Calculated properties

Within r2SCAN, HfMn9Ta2 (space group R-3m, no. 166) is found to have a maximum spin moment within an atomic sphere of 3.15 μB.
Co2Sc2V (space group C2/c, no. 15) was studied in r2SCAN, where its density of states at the Fermi level equals 0.83 per eV per atom.
C14H11AgN6O3 (space group P-1, no. 2) was studied in r²SCAN+rVV10, where its Ag 4d orbital occupancy per atom equals 9.8, its centroid of the occupied Ag 4d PDOS (E_VBM = 0) equals -1.69 eV, its C 2p orbital occupancy per atom equals 2.6, its centroid of the occupied C 2p PDOS (E_VBM = 0) equals -5.59 eV, its O 2p orbital occupancy per atom equals 4.5 and its centroid of the occupied O 2p PDOS (E_VBM = 0) equals -3.66 eV.
Within r²SCAN+rVV10, C30H46 (space group P-1, no. 2) is found to have an effective hole mass along a direction tilted 9° from the normal to the a–b plane of 3.7 mₑ and a hole band mass in a direction inclined at 9° to [100] of 6.5 mₑ.
Within r²SCAN+U, Pb2Mn(BO3)2 (space group C2/m) is found to have a m_e* of 0.51 mₑ.
GeSe3TeZr (space group Cmc2_1, no. 36) was studied in r²SCAN+rVV10, where its density-of-states mass m_d* for holes equals 0.82 mₑ, its hole effective density of states (Nv) at 300 K equals 1.9e+19 cm⁻³ and its VB1–VB2 splitting equals 0.10 eV.
HfO6SnSr2 (space group P2_1/c, no. 14) was studied in r²SCAN with spin–orbit coupling, where its spin splitting of the valence band equals 0.00 meV, its VB spin-splitting coefficient α equals 0.00 eV Å, its conduction-band spin splitting Δ_c equals 0.00 meV and its spin-splitting coefficient α_CB equals 0.00 eV Å.
CaO7Rb2Ta2 (space group I4/mmm, no. 139) was studied in r2SCAN, where its magnitude of the Ca quadrupole coupling constant equals 0.229 MHz, its highest zero-field quadrupole resonance frequency of the Ca nuclei equals 0.049 MHz, its electric field gradient V_zz at Ta equals -26.6 ×10²¹ V/m², its EFG asymmetry (Ta) equals 0.00, its magnitude of the Ta quadrupole coupling constant equals 2037 MHz and its highest zero-field quadrupole resonance frequency of the Ta nuclei equals 436 MHz.
CaCo3 (space group R-3m, no. 166) was studied in r2SCAN, where its ΔH_f equals 0.1 eV per atom.
Rb2S4Te (space group C2/m, no. 12) was studied in HSE06, where its calculated band gap E_g equals 2.4 eV.
AuSn3 (space group I-42m, no. 121) was studied in r2SCAN, where its colour parameter L* equals 91, its colour parameter a* equals 0.00, its yellowness (b*) equals 0.00 and its chroma in the CIE L*a*b* colour space equals 0.00.
CaRhPd2Ga4 (space group R-3m) was studied in r2SCAN, where its colour parameter L* equals 78, its colour parameter a* equals -3, its yellowness (b*) equals 14 and its chroma in the CIE L*a*b* colour space equals 14.
C8H6Br2HgN4 (space group P2_1/c, no. 14) was studied in r²SCAN+rVV10, where its electric field gradient V_zz at Br equals 34.8 ×10²¹ V/m², its EFG asymmetry (Br) equals 0.35, its magnitude of the Br quadrupole coupling constant equals 260 MHz and its highest zero-field quadrupole resonance frequency of the Br nuclei equals 133 MHz.
Within r2SCAN, Sc3Mg2 (space group P4/mmm) is found to have a colour parameter L* of 80, a colour parameter a* of -4, a yellowness (b*) of 2 and a chroma in the CIE L*a*b* colour space of 5.
Within r²SCAN+rVV10, STeY (space group Immm, no. 71) is found to have an imaginary part of the dielectric constant due to interband transitions at 0.5 eV of 0.02, an imaginary part of the dielectric constant due to interband transitions at 0.75 eV of 0.27, an imaginary part of the dielectric constant due to interband transitions at 1 eV of 1.6, an imaginary part of the dielectric constant due to interband transitions at 1.25 eV of 2.0, an imaginary part of the dielectric constant due to interband transitions at 1.5 eV of 1.6 and an imaginary part of the dielectric constant due to interband transitions at 2 eV of 0.95.
Within r²SCAN with spin–orbit coupling, HfNbMn4 (space group F-43m) is found to have a magnetocrystalline anisotropy constant of 0.87 MJ/m³ and a magnetic anisotropy energy (MAE) of 0.13 meV per magnetic atom.